First-principles data

When Rb<sub>2</sub>CoPdCl<sub>6</sub> (R-3m, No. 166) is calculated with r²SCAN+U, the saturation magnetisation μ_0M_s is 0.048 T.